DFT results

| formula | space group | system | method | remark | result |
|---|---|---|---|---|---|
| NiBe₆O₈ | #225 | - | DFT-HSE06 | - | vL (polycrystal) 10.15 km/s; transverse wave speed cT in a polycrystalline solid 5.886 km/s; Debye temperature derived from elastic moduli 1038 K |
| AgAuSc | - | (110) film, roughly 7 Å in thickness, outermost Ag sites occupied by Pd | DFT-PBEsol | - | average nearest-neighbour interatomic distance 2.760 Å; thickness excluding van der Waals radii 5.033 Å; distance from a substituent to the closest unsubstituted atom of the slab 2.666 Å |
| NbGeAs | #129 | - | PET-OMat-S (machine-learned potential) | - | mean atomic volume 17.3 Å³/atom |
| NaH3ZnO3 | P42bc | (110) surface, 7.6 Å film | PBEsol+D3(BJ) | - | electron affinity (EA) 3.04 eV |
| Sn₂Ge₄SeTe₅ | #6 | neutral Sn_Ge center (next to 1 Se and 5 Te), 24-site supercell, all Δμ = 0 relative to the elemental phases | DFT-HSE06 | doubtful: it includes the strain energy of another functional's geometry | defect formation energy -0.40 eV |
| In₅CdPd₂ | #38 | - | DFT-PBEsol | - | electronic DOS in a window of about ±0.4 eV centered on the Fermi energy 0.319 states/eV per atom |
| Mg4IrPtSi2 | P-6m2 | (11-20) surface, 6.3 Å film | rMS-RPBEl | doubtful: it includes the strain energy of another functional's geometry | surface energy per unit area 1.24 J/m² |
| MoSiC₂ | #160 | neutral v_Mo center (site 1 of 2), 32 atoms per supercell | DFT-r2SCAN | - | electronic DOS in a window of about ±0.4 eV centered on the Fermi energy 0.362 states/eV per atom |
| Sr2TiPd3As4 | P-4m2 | neutral Pd-on-Ti antisite, 40-atom cell | DFT-r2SCAN | - | electronic DOS in a window of about ±0.4 eV centered on the Fermi energy 0.383 states/eV per atom |
| Pd₃Ca₂Sb₄ | #139 | - | r2SCAN+SOC | - | electronic DOS in a window of about ±0.4 eV centered on the Fermi energy 0.380 states/eV per atom |
| Mg6Ir2Ag | P-3m1 | (0001) surface, 8.5 Å film | r2SCAN+rVV10 | doubtful: it includes the strain energy of another functional's geometry | surface energy per unit area 1.25 J/m² |
| Co₄HfAs₂ | #136 | - | PET-OMat-S (machine-learned potential) | - | bulk modulus K 176 GPa |
| Ni₄Cr(110) | #87 | d_slab = 7.8 Å | MACE-MPA-0 (machine-learned potential) | - | surface energy per unit area 2.95 J/m² |
| AgNbTaS₄ | - | neutral v_Ta center in a sheet, 28 atoms per supercell | DFT-r2SCAN | doubtful | work function Φ 5.97 eV |
| ZnPd₄Ti₄(001) | #139 | d_slab = 7.6 Å | MS0 | - | work function Φ 4.09 eV |
| Nb3ReSe8 | - | sheet | DFT-PBEsol | - | electronic DOS in a window of about ±0.4 eV centered on the Fermi energy 0.447 states/eV per atom; spin polarization P close to the Fermi level 0.41 %; max. atomic spin moment ms 0.034 μ_B |
| Li2PbGeCl6 | R3 | - | vdW-DF3-opt2 | - | me* 1.15 m₀ |
| Bi₄Pt₃Te₂(10-10) | #157 | d_slab = 6.1 Å | DFT-HSE06 | - | work function Φ 4.56 eV |
| Sr2In2O5 | - | (100) film, about 14 Å thick (on the ordered crystal's own axes), with Ca for the outermost Sr | DFT-PBEsol | - | average nearest-neighbour interatomic distance 2.222 Å; thickness excluding van der Waals radii 12.29 Å; distance from a substituent to the closest unsubstituted atom of the slab 2.440 Å |
| Zn₂Ni₃Ti | #164 | - | HSE03 | - | electronic DOS in a window of about ±0.4 eV centered on the Fermi energy 0.550 states/eV per atom |
| Pt2Ni3CuAl6 | Amm2 | - | DFT-r2SCAN | - | electronic DOS in a window of about ±0.4 eV centered on the Fermi energy 0.309 states/eV per atom |
| RhY₃Ge₃ | #2 | In_Ge center (next to 1 Ge, 3 Rh and 5 Y), 1-in-12 replacement | DFT-PBEsol | - | energy of substitution 1.17 eV |
| Ti₃Te₂ | #139 | sheet, 1-layer slab | r2SCAN+D3(BJ) | - | E_form -0.55 eV per atom |
| Li3UO4 | I4/mmm | (100) surface, 4.4 Å film | DFT-PBEsol | - | average nearest-neighbour interatomic distance 2.012 Å; slab thickness d between the centres of the outermost atoms 2.540 Å; shortest interatomic contact 1.965 Å |